First-principles data

Formula; System; Functional; Result
chain-C6 adsorbed on Al-terminated θ-CuAl2(001); chain-C6: a chain of bare carbon atoms; rev-vdW-DF2; "d_min(C–Al), adsorbate C to surface Al 1.95 Å; longest C-C bond length in the adsorbate 1.38 Å"
CH2NH on Al-terminated RuAl(100); -; rev-vdW-DF2; "d_min(C–Al), adsorbate C to surface Al 2.10 Å; d_min(N–Al), adsorbate N to surface Al 1.97 Å; internal C-H bond length of the adsorbate 1.11 Å; internal C-N bond length of the adsorbate 1.52 Å; internal N-H bond length of the adsorbate 1.03 Å"